DFT results

With PBE0-D3(BJ)//ωB97X-D3(BJ), we obtain for the reactant complex of the gas-phase protolysis Cu(acac)2 + HCOOH → Cu(HCOO)(acac) + Hacac (doublet; Hacac: acetylacetone (enol), acac: acetylacetonate) (remark: not checked against measurements) an enthalpy at 298 K relative to the separated reactants of -50.8 kJ/mol.
Calculations on the gas-phase dissociative ionization e⁻ + SnH2Et2 → SnHEt2⁺ + H + 2 e⁻ with CCSD(T)//ωB97X-D3(BJ) (remark: not checked against measurements) yield a thermochemical threshold energy at 0 K of 9.79 eV.
Calculations on Cl–H bond cleavage in adsorbed HCl, leaving Cl* and H*, on θ-CuAl<sub>2</sub>(001) with Al termination with harmonic transition-state theory on r2SCAN+rVV10//rev-vdW-DF2 (remark: the same calculation in rev-vdW-DF2 missed its lab check on barriers) yield a log10 of the forward rate constant in s⁻¹ (200 °C) of 12.2, a log10 of the forward rate constant in s⁻¹ (300 °C) of 12.2, a log10 of the forward rate constant in s⁻¹ (400 °C) of 12.1, a log10 of the backward rate constant in s⁻¹ (300 °C, per site at unit coverages) of -0.3 and a log10 of the reaction probability per collision from the gas (300 °C) of -0.4.
Calculations on the initial uptake of isopropoxodimethylaluminium after the inhibitor acetic acid (100 Pa; a layer with a one-molecule gap in each cell wherever it stays) on clean Ru(0001) vs. amorphous Al<sub>2</sub>O<sub>3</sub> with 7.2 OH/nm² (precursor at 10 Pa) with transition-state theory on optB88-vdW//r2SCAN+rVV10 (no better than guessing on published processes) (remark: r2SCAN+rVV10 missed its lab check on sticking probabilities; first steps on ideal surfaces, not a film's selectivity; one patch of a glass that a learned potential made; the slab has a lower form; this approach missed its lab check on selectivity; uptake on Al2O3 may be too low; uptake on Ru(0001) may be too low) yield a log10 of the uptake rate on Ru(0001) over that on Al2O3 (250 °C) of 4.3.
With PBEsol ΔSCF on r2SCAN geometries, we obtain for an Al atom (bonded to 5 O at 1.79 to 1.99 Å; 3.9 Å into the amorphous Al2O3 from the electrode's outer plane) in a stack of amorphous Al<sub>2</sub>O<sub>3</sub> layer contacted on both sides by W(110) (remark: atoms' shifts narrowly missed their lab check; one small model of the interface; the stack has a lower, rebuilt form; the shift's zero is unsure by a few tenths of an eV; the frozen core made Al's shifts 12% off in test molecules) a core-level Al 2p binding-energy shift (relative to the mean line 3 to 5.5 Å from the metal in the amorphous Al2O3) of -0.30 eV, an initial-state part of the Al 2p shift (relative to the mean line 3 to 5.5 Å from the metal in the amorphous Al2O3) of -0.36 eV and a final-state (screening) part of the Al 2p shift (relative to the mean line 3 to 5.5 Å from the metal in the amorphous Al2O3) of 0.06 eV.
With LAK on r2SCAN geometries, we obtain for germanium (space group Fd-3m) substitutionally doped with aluminum to 6.8×10²⁰ atoms/cm³ (1.56 atomic percent) (periodic array of neutral dopants, at the undoped r2SCAN lattice, no spin-orbit coupling, conduction band edge taken at L) (remark: the same calculation in HSE06 missed its lab check) a rise of the absorption edge of 0.564 eV, an optical effective mass of the holes of 0.300 m_e and a unscreened plasma energy of 1.77 eV.
Calculations on an O atom (bonded to 1 In, 1 Ga and 1 Zn; 3.31 Å from the defect) at an O vacancy (charge 0; the missing O was bonded to 1 In, 1 Ga and 2 Zn; nearest metals Ga at 1.5 Å, In at 1.9 Å, Zn at 2.4 Å, Zn at 2.5 Å and Zn at 3.6 Å) in low-density amorphous InGaZnO<sub>4</sub> (5.24 g/cm³) with LAK on r2SCAN geometries (remark: such values missed their lab check; a learned potential made the glass) yield a quadrupole coupling C_Q of ¹⁷O of 3.97 MHz.
Calculations on one Li adatom on freestanding perfect 1H-MoS<sub>2</sub> monolayer with the in-plane lattice expanded by 4% biaxially (where it lands) with r2SCAN+rVV10 yield a Bader charge of Li of 0.91 e, a shortest Li-S distance of 2.41 Å and a shortest Li-Mo distance of 2.97 Å.